DFT results

At the HSE (33% exact exchange) defect energies in mass action level, SnS:Na (N_Na = 10^19.6 cm⁻³, T_growth = 500 °C, anion share = 0.8) (remark: in holes, at the solubility limit) shows a doping limit in cm⁻³ (log10) of 19.82.
At the VASP (PBEsol) level, silicon containing 10^20.25 gallium atoms per cm³, grown in a 10^−1 bar hydrogen atmosphere at 1200 °C and then heat-treated at 300 °C (remark: in holes, at the solubility limit) shows a doping limit in cm⁻³ (log10) of 20.35.
At the VASP (PBEsol with hybrid band edges) level, GaAs:Be (N_Be = 10^19.12 cm⁻³, T_growth = 900 °C, anion share = 0.38) (remark: in holes, at the solubility limit) shows a doping limit in cm⁻³ (log10) of 19.97.
At the VASP (PBEsol with hybrid band edges) level, GaSb:Zn (N_Zn = 10^19.6 cm⁻³, T_growth = 600 °C, anion share = 0.5) (remark: in holes, at the solubility limit) shows a doping limit in cm⁻³ (log10) of 20.22.